DFT results

| Crystal | Space group | System | Theory | Remark | Result | lab value |
|---|---|---|---|---|---|---|
| Hf3SSe3Te2 | P3m1, no. 156 | - | DFT-LDA | - | formation energy per atom -1.21 eV/atom | - |
| Sr3PtO4 | I4/mmm, no. 139 | - | MVS | - | theoretical minimum direct band gap 3.058 eV | - |
| HfTiMoNi | P4mm, no. 99 | - | HSE06 hybrid DFT | doubtful | average band velocity magnitude at EF 4.413 10⁵ m/s | - |
| C | Fd-3m | -1.2% uniaxial strain along [111] | r2SCAN meta-GGA | - | εs 5.8 | C (diamond, Fd-3m): static permittivity 5.5 (undoped) |
| Cd4SnSSe4 | R3m, no. 160 | - | DFT-LDA | - | electronic DOS in a window of about ±0.2 eV centered on the Fermi energy 0.107 states/eV per atom | - |
| BiSbGeO5 | Cm, no. 8 | +1.6% uniaxial strain along [001] | r²SCAN0 | - | theoretical band gap Eg 4.67 eV | - |
| α-ZnP2 | - | +3% shear strain between [001] and [100] | GGA-PBEsol | - | elastic strain energy 2.552 meV per atom; shear stress component 1.381 GPa | - |
| Rb2HSeI | P21/m, no. 11 | - | r2SCAN meta-GGA | - | ρ 3.313 g/cm3; mean nearest-neighbour distance 2.573 angstrom; unit-cell parameter a 7.284 angstrom; lattice constant b 5.330 angstrom; c lattice constant 9.838 angstrom; conventional unit-cell parameter β 97.39 deg | - |